compound	space group	case	method	remark	result
orthorhombic ordered Ba0.5Ca1.5Ge	Pmc2_1	(110) facet, 13.0 Å film	DFT-PBEsol	-	surface formation energy 0.68 J/m^2
orthorhombic Zn3Hg4CdTe8	Cmm2	neutral antisite Zn on the Hg sublattice (ZnHg) (site 1 of 3), 32-atom cell	DFT-HSE06	-	computed largest energy gap near the Fermi level 0.890 eV; computed ε(lowest unoccupied) − ε(highest occupied) 0.890 eV
rhombohedral RhCs3F6	R-3	Ba replacing Cs (BaCs) (site 1 of 2), 1 in 9	SOGGA11	doubtful	total spin magnetic moment of the cell 1 μ_B; maximum site-projected spin moment 0.394 μ_B
FeNaCs2Cl6 double perovskite	Fm-3m	-	DFT-r2SCAN	-	magnetic moment per atom 0.50 μB/atom
K2CdP2O7	C2/c	S substituting for O (site 3 of 4), 1 in 14	DFT-r2SCAN	-	a 9.833 Å; b-axis length 5.629 Å; unit-cell edge length c 13.01 Å; average distance from the dopant site to its nearest neighbor 1.959 Å; relative variation of the volume per atom 4.222 %
Hf3TaSe8	P-3m1	neutral Ta interstitial, 36-atom cell	HSE06+D3(BJ)	-	DOS near EF (about ±0.4 eV) 0.319 states/eV per atom
ScOCl	-	I substituting for Cl in a sheet, 1 in 8	mTASK	doubtful	CBM depth below vacuum 3.03 eV
cubic Ni5CuSe8	F-43m	Sn replacing Ni (SnNi) (4-fold site), 5% Sn	DFT-r2SCAN	-	DOS near EF (about ±0.4 eV) 0.621 states/eV per atom